When Ag5FCl4 in I4/mmm (+3% biaxial strain in the (100) plane, other dimensions held) is calculated with PET-OMAD-S (machine-learned potential), the ΔE vs. the undeformed cell is 12.24 meV per atom and the avg. in-plane stress (+ = tension) is 2.961 GPa.
We ran GGA-PBE on Co2PtPd in Cmmm (+2% uniaxial strain along [001]) and found that its unit-cell edge length a is 5.361 Å, its unit-cell edge length b is 7.372 Å, its lattice parameter c is 2.734 Å, its mass density is 12.89 g/cm^3, its average nearest-neighbor distance ⟨dNN⟩ is 2.657 Å and its shortest center-to-vertex distance in the Pt coordination polyhedron is 2.657 Å.
We ran vdW-DF-C09 on GeSb2Te4 in R3m (-1.5% uniaxial strain along [1-100]) (remark: doubtful: the gap is so narrow that the bands may be crossed or inverted) and found that its theoretical direct gap Eg,dir is 0.210 eV.
We ran GGA-PBEsol on TaNbC2 in Pmma (on the lattice of TaNbN2) and found that its average nearest-neighbor distance ⟨dNN⟩ is 2.194 Å and its average nearest-neighbor distance at the 6-coordinate C site is 2.195 Å.
We ran GGA-PBE on Mg2YNbO6 in Cc and found that its atomic volume is 13.3 Å3/atom.
When InSbSe2Te in R3m is calculated with PBE+D3(BJ), the atomic volume is 27.4 Å3/atom.
We ran rVV10 on ThCo2Sn2 in P4/nmm (no spin) and found that its mean density of states in a window of roughly ±0.2 eV centred on EF is 1.088 states/eV per atom.
We ran GGA-PBEsol on TiOF in R-3m (+1% biaxial strain in the (0001) plane) and found that its atomic volume is 10.0 Å3/atom.
When MnCo2Ge in Fm-3m is calculated with r²SCAN, the atomic volume is 11.5 Å3/atom.
We ran GGA-PBE on Mg5Zn3O8 in R3m and found that its unit-cell edge length a is 3.012 Å, its lattice parameter c is 60.31 Å, its mass density is 4.684 g/cm^3 and its average nearest-neighbor distance ⟨dNN⟩ is 2.138 Å.
We ran LDA (VWN) on Pt3NbS4Se4 in P3m1 and found that its theoretical band gap is 0.00 eV.
When Ca2SiO4 in P21/c is calculated with GGA-PBEsol, the theoretical band gap is 4.77 eV.